DFT results

When the gas-phase dissociative electron attachment e⁻ + SnMeBr2 → SnBr2 + CH3⁻ is calculated with r2SCAN-D4//ωB97X-D3(BJ) (remark: not checked against measurements), the thermochemical threshold energy at 0 K is 1.08 eV.

We ran r2SCAN-D4//ωB97X-D3(BJ) on electron-impact ion-pair formation from gas-phase ScH₂(NH₂) giving rearranged ScH(NH₂)⁺ and H⁻ (remark: not checked against measurements; a ground state's spin is unsure) and found that its thermochemical threshold energy at 0 K is 8.72 eV.

We ran B2GP-PLYP-D3(BJ)//ωB97X-D3(BJ) on dissociative electron attachment to gas-phase GaHCl yielding GaH⁻ + Cl (remark: not checked against measurements) and found that its thermochemical threshold energy at 0 K is 2.86 eV.

When the SiH₂⁺ + O + 2e⁻ channel in electron ionization of gaseous Si(O)H₂ is calculated with B2GP-PLYP-D3(BJ)//ωB97X-D3(BJ) (remark: not checked against measurements), the thermochemical threshold energy at 0 K is 15.21 eV.

We ran r2SCAN-D4//ωB97X-D3(BJ) on gas-phase dissociative attachment (e + C₂H₅ → CH₂⁻ + CH₃) (parent molecule: ethyl radical) (remark: not checked against measurements) and found that its thermochemical threshold energy at 0 K is 3.50 eV.

We ran PBE0-D3(BJ)//ωB97X-D3(BJ) on the gas-phase dissociative ionization e⁻ + Ta(NEt)Cl3 → TaCl3⁺ + NEt + 2 e⁻ (remark: not checked against measurements) and found that its thermochemical threshold energy at 0 K is 13.59 eV.

When the gas-phase ion-pair formation e⁻ + GaH(OH2) → Ga(OH2)⁺ + H⁻ + e⁻ is calculated with CCSD(T)//ωB97X-D3(BJ) (remark: not checked against measurements), the thermochemical threshold energy at 0 K is 7.27 eV.

We ran B2GP-PLYP-D3(BJ)//ωB97X-D3(BJ) on the gas-phase dissociative ionization e⁻ + Ir(CO)2(NO) → Ir(CO)(NO) + CO⁺ + 2 e⁻ (remark: not checked against measurements) and found that its thermochemical threshold energy at 0 K is 15.39 eV.

When the process e⁻ + BCl₂(OH₂) → BCl₂⁻ + H₂O (DEA, gas phase) is calculated with PBE0-D3(BJ)//ωB97X-D3(BJ) (remark: not checked against measurements), the thermochemical threshold energy at 0 K is -0.79 eV.

When the gas-phase dissociative electron attachment e⁻ + CO(OH)2 → C(OH)2 + O⁻ (parent molecule: carbonic acid) is calculated with PBE0-D3(BJ)//ωB97X-D3(BJ) (remark: not checked against measurements), the thermochemical threshold energy at 0 K is 5.44 eV.

We ran CCSD(T)//ωB97X-D3(BJ) on the gas-phase dissociative ionization e⁻ + InH3(OMe2) → InH3⁺ (as loosely held pieces) + Me2O + 2 e⁻ (remark: not checked against measurements) and found that its thermochemical threshold energy at 0 K is 10.23 eV.

When the RuO₂⁺ + I + 2e⁻ channel in electron ionization of gaseous RuO₂I is calculated with B2GP-PLYP-D3(BJ)//ωB97X-D3(BJ) (remark: not checked against measurements; includes a large, rough spin-orbit shift), the thermochemical threshold energy at 0 K is 12.61 eV.